Simulation summary

According to harmonic transition-state theory on rev-vdW-DF2, the reaction BH3* + Br* → BH2* + HBr* on Mo(111) (remark: this method missed its lab check on barriers; only an estimate, as no saddle converged) has a log10 of the forward rate constant in s⁻¹ (200 °C, per site at unit coverages) of -10.8, a log10 of the forward rate constant in s⁻¹ (300 °C, per site at unit coverages) of -6.5, a log10 of the forward rate constant in s⁻¹ (400 °C, per site at unit coverages) of -3.5 and a log10 of the backward rate constant in s⁻¹ (300 °C, per site at unit coverages) of 12.0.

According to harmonic transition-state theory on rev-vdW-DF2, the dissociation of adsorbed SiCl2N(CH3)2 into adsorbed N(CH3)2 and SiCl2 on the Si-terminated Mo3Si(110) surface (remark: this method missed its lab check on barriers) has a log10 of the forward rate constant in s⁻¹ (200 °C) of 7.1, a log10 of the forward rate constant in s⁻¹ (300 °C) of 8.2, a log10 of the forward rate constant in s⁻¹ (400 °C) of 9.0 and a log10 of the backward rate constant in s⁻¹ (300 °C, per site at unit coverages) of 10.7.

At the harmonic transition-state theory on r2SCAN+rVV10//rev-vdW-DF2 level, *CH3CH2CH → *CH3CH2C + *H on RuAl(100) (Al-terminated) (remark: the same calculation in rev-vdW-DF2 missed its lab check on barriers) shows a log10 of the forward rate constant in s⁻¹ (200 °C) of -0.5, a log10 of the forward rate constant in s⁻¹ (300 °C) of 1.8, a log10 of the forward rate constant in s⁻¹ (400 °C) of 3.5 and a log10 of the backward rate constant in s⁻¹ (300 °C, per site at unit coverages) of 7.6.

According to harmonic transition-state theory on optB88-vdW//rev-vdW-DF2, the reaction AlH(CH3)2F* → AlH(CH3)F* + CH3* on Al/Ir-terminated IrAl(110) (remark: the same calculation in rev-vdW-DF2 missed its lab check on barriers; a bond is so stretched that an adsorbate may be little more than its pieces) has a log10 of the forward rate constant in s⁻¹ (200 °C) of 11.0, a log10 of the forward rate constant in s⁻¹ (300 °C) of 11.4, a log10 of the forward rate constant in s⁻¹ (400 °C) of 11.7 and a log10 of the backward rate constant in s⁻¹ (300 °C, per site at unit coverages) of 6.8.